Crystal & Symmetry & Theory & Result \\
\hline
KBi3 & Pm-3m & PBEsol & logarithmic average phonon frequency ω_log with spin-orbit coupling 4.4 meV; intrinsic London penetration depth including spin-orbit interaction 71 nm; clean-limit coherence length with SOC 20 nm; superconducting gap anisotropy on the Fermi surface including spin-orbit coupling 15 %; λ⟨ω²⟩ with SOC 62 meV² \\
TiTa3 & R3m & PBEsol & logarithmic average phonon frequency ω_log with spin-orbit coupling 12.5 meV; intrinsic London penetration depth including spin-orbit interaction 70 nm; clean-limit coherence length with SOC 18 nm; superconducting gap anisotropy on the Fermi surface including spin-orbit coupling 19 %; λ⟨ω²⟩ with SOC 236 meV² \\
Ac3ThBi4 & Pm-3m & PBEsol & logarithmic average phonon frequency ω_log with spin-orbit coupling 8.6 meV; λ⟨ω²⟩ with SOC 21 meV² \\